Calculated properties

hydrogen interstitial near the interface between monoclinic HfO2(001) and amorphous SiO2, in m-HfO2, 5.6 Å from interface 2, coordinated to 1 O for q = +1 and 3 Hf for q = -1 by TASK (remark: one site in one model; its depth differs with its charge; the same calculation in HSE06 missed its lab check) -> thermodynamic transition level ε(+1/-1) referenced to the valence band maximum of monoclinic HfO2 3.53 eV